DFT results

HSE06 gives V(Hg)[0] in HgSb2 (P-3m1, No. 164) (supercell of 27 atoms, under antimony-rich conditions) (remark: doubtful: it includes the strain energy of another functional's geometry) an E_form of 0.2 eV.
r2SCAN+rVV10 predicts that W(i)[0] in W2MoSe2Te4 (P-6m2, No. 187) (36-atom simulation cell) (remark: doubtful: the moment doesn't fit the electron count, so bands are partly filled on this k-mesh) has a total spin magnetic moment of the cell of 0.889 μB and a highest spin magnetic moment among all atomic sites of 0.192 μB.
WC predicts that Cm3CdO4 (Pm-3m, No. 221) (remark: not the ground state) has a highest spin magnetic moment among all atomic sites of 6.444 μB.
PBEsol predicts that Pd3Ni2 (C2/c, No. 15) has a net magnetic moment μ of 0.5 Bohr magnetons per atom.
r2SCAN predicts that a neutral Pb interstitial in PbPoMnO6 (P312) (27-atom cell) has a total spin magnetic moment of the cell of 7 μB and a highest spin magnetic moment among all atomic sites of 2.711 μB.
mBEEF gives a (100) slab of magnesium silicide (Mg2Si) (P4/nmm, No. 129) (film 8.3 angstroms in thickness) (remark: doubtful) an electron work function of 3.7 eV.
PBEsol gives a slab cut parallel to the (001) plane of iron arsenide (FeAs) (thickness of about 9 Å, with substitution of the outermost As by Sb) a theoretical VBM–CBM gap of 0.0 eV.
PBEsol predicts that a (11-20) slab of La2PTe (R3m, No. 160) (film 12.7 angstroms in thickness) has a surface energy of 1.0 J/m².
PBEsol gives a (100) slab of CaFePN (P4/nmm, No. 129) (film 3.6 angstroms in thickness) a density of states within about 0.2 eV of the Fermi energy of 0.609 states/eV per atom, a spin polarization near the Fermi level of -44.73 % and a highest spin magnetic moment among all atomic sites of 1.560 μB.
PBEsol predicts that the (100) surface of ZrTiAs (I4/mmm) (5.6 Å film) has a surface energy of 2.1 J/m².
r2SCAN predicts that Sr2Pt2InSn3 (Cm, No. 8) has an average volume per atom of 25 Å^3/atom.
PBE0 gives Sn(P) (4-fold site) in Sr2Zn2P3 (P-1, No. 2) (1 out of 12) (remark: doubtful) a total spin magnetic moment of the cell of 0.500 μB and a highest spin magnetic moment among all atomic sites of 0.102 μB.
PET-OMat-S (machine-learned potential) predicts that V(Al)[0] in Ti7Al (Fm-3m, No. 225) (supercell of 32 atoms, under aluminum-rich conditions) has an E_form of 3.0 eV.
r2SCAN-L predicts that AgIn5 (Cmmm, No. 65) has a density of states within about 0.2 eV of the Fermi energy of 0.428 states/eV per atom.
HSE06 gives V(K)[0] in RbKPb2As2 (P3m1, No. 156) (relative to the pure elements, supercell of 24 atoms) (remark: doubtful: it includes the strain energy of another functional's geometry) an E_form of 1.9 eV.
r2SCAN predicts that a (110) slab of Ti5Co4Al (P4/mmm, No. 123) (film 8.1 angstroms in thickness) (remark: doubtful) has a density of states within about 0.2 eV of the Fermi energy of 0.634 states/eV per atom, a spin polarization near the Fermi level of 33.54 % and a highest spin magnetic moment among all atomic sites of 1.492 μB.
PBEsol predicts that the (100) surface of BaGa2Si2 (Cmcm) (4.3 Å film) (remark: doubtful) has a density of states within about 0.2 eV of the Fermi energy of 0.616 states/eV per atom.
r2SCAN predicts that the (101) surface of Ca2MgCu4 (I4/mcm) (9.0 Å film) has a mean nearest-neighbour (NN) spacing of 2.550 Å, a slab thickness d between the centres of the outermost atoms of 8.376 Å and a shortest interatomic distance of 2.317 Å.
PBEsol predicts that W substituting for Ru in RuB2 (Pmmn) (1 in 8) has a density of states within about 0.4 eV of the Fermi energy of 0.205 states/eV per atom.
HSE06 predicts that the (11-20) surface of Sc4InC2S (P-6m2) (5.0 Å film) has a theoretical VBM–CBM gap of 0.0 eV.
r2SCAN gives CsTmS2 (R-3m) a net magnetic moment μ of 0.5 Bohr magnetons per atom.
r2SCAN gives Cl(C) in rhombohedral graphite (carbon) (1 out of 50) (remark: doubtful: it includes the strain energy of another functional's geometry) a substitution energy E_sub of 8.5 eV.
PBEsol predicts that Be2GeSiP4 (I-4, No. 82) has a second-order elastic constant C33 of 162.7 GPa, a second-order elastic constant C44 of 81.16 GPa, a Poisson's ratio (Voigt–Reuss–Hill average) of 0.212, a longitudinal wave velocity of the polycrystalline aggregate of 7.857 km/s, a vt (polycrystal) of 4.749 km/s and an elastic Debye temperature θD of 608.1 K.
HISS+SOC predicts that a (010) slab of La2AlSi (Amm2, No. 38) (film 4.5 angstroms in thickness) has an electron work function of 2.9 eV.